First-principles data

DFT-LDA run on Mg2NH [R-3m] finished: volume = 10.6 Å^3/atom